Simulation summary

Y2Ni2Sn, (010) film, about 11 Å thick, with Au for the outermost Ni; AM05; density of states within about 0.2 eV of the Fermi level 0.799 states/eV per atom
tetragonal francium magnesium fluoride Fr₂MgF₄(100) [I4/mmm, #139], thickness t = 6.3 Å; DFT-HSE06; calculated smallest direct gap 5.406 eV
orthorhombic ordered Cd₀.₃₇₅Zn₀.₆₂₅Te [Pmm2, #25], neutral Cd-on-Zn antisite (Cd_Zn) (site 1 of 4), supercell size: 32 atoms; DD-RSH-CAM; calculated widest gap near the Fermi level 2.215 eV; calculated gap between filled and empty levels 2.215 eV
alpha-TiAu, Ge on the Ti site (Ge_Ti), 1 in every 16 substituted; DFT-r2SCAN; lattice constant a 3.310 Å; lattice constant c 6.129 Å; mean distance from the doped site to its 14 nearest neighbours 2.983 Å; change in volume per atom -0.224 %
hexagonal Pt-In compound Pt₃In₂ [P6₃/mmc, #194], Cd on the In site (Cd_In) (site 2 of 3), 1 in every 16 substituted; r2SCAN+SOC (remark: doubtful: it includes the strain energy of another functional's geometry); substitution energy 0.76 eV
trigonal cesium lithium mercury fluoride CsLiHgF₆(11-20) [P312, #149], thickness t = 5.5 Å; PET-MAD-S 1.6 (machine-learned potential) (remark: doubtful: the cells may differ in a second way, such as a distortion that only some of them made, so their differences needn't come from the stated change); surface energy 0.27 J/m2
tetragonal AlBN₂ [P-4m2, #115], neutral B interstitial (Bᵢ), pure-element reservoirs, 32-atom supercell; DFT-PBEsol; formation energy 6.67 eV
L12 VRh₃, In on the vanadium site (In_V), 1 in every 8 substituted; DFT-r2SCAN; substitution energy 0.61 eV